{"compound": "BaGaBi", "space_group": "P3m1", "method": "LDA", "B0 [GPa]": 40}